Q: What does BEEF-vdW give for NbCuAl(100) surface in I4mm (7.2-Å-thick slab) (remark: doubtful: it includes the strain energy of another functional's geometry)?
A: The surface energy is 2.2 J/m².

Q: What does DFT-HSE06 give for a neutral Te vacancy (next to 2 Mo and 1 W) in WMo3Se6Te2 in Pm (24-atom cell)?
A: The theoretical widest gap near the Fermi level is 0.725 eV and the theoretical gap between filled and empty levels is 0.725 eV.

Task: estimate the DFT-PBEsol result for FrCrSe2(11-20) surface in R3m (7.7-Å-thick slab).
Answer: surface energy 0.3 J/m²

Q: What does DFT-HSE06 give for a neutral Ag-on-Pd antisite in Pd3Au3Ag in P63/m (28-atom cell, from the pure elements) (remark: doubtful: it includes the strain energy of another functional's geometry)?
A: The formation energy is -0.1 eV.

Task: estimate the DFT-r2SCAN result for TiNi4P2(001) surface in P4_2/mnm (5.3-Å-thick slab).
Answer: mean distance to the nearest neighbour 2.247 Å, distance between the film's outermost nuclei 3.709 Å and shortest distance between two atoms 2.181 Å

Task: estimate the DFT (LDA) result for Heusler TiCo2Sn(110) surface (6.4-Å-thick slab).
Answer: work function 4.3 eV

Task: estimate the DFT-PBEsol result for Gd substituting for Bi in Bi2Si3O9 in P63/m (1 in 4).
Answer: substitution energy -5.5 eV

Task: estimate the r²SCAN+SOC result for the (100) surface of Y3Ir in Pnma (3.6 Å film).
Answer: density of states within about 0.2 eV of the Fermi level 1.354 states/eV per atom